Compound & System & Theory & Remark & d(Mo_mol···N_inh), shortest [angstrom] & Vertical distance of the precursor's Mo above the undisturbed layer's highest heavy atom [angstrom] & Bader net charge of the adsorbate [e] \\
\hline
amorphous SiO$_2$ with 4.1 OH/nm² & MoO2Cl2 adsorbed on a full inhibitor layer of (3-aminopropyl)triethoxysilane (bound by APTES + H* → SiC7H18NO2* + C2H6O; 1.4 per nm²), supercell area of 1.45 nm² & r²SCAN+rVV10 & one patch of a glass that a learned potential made; the slab has a lower form & 2.27 & 0.0 & -0.19 \\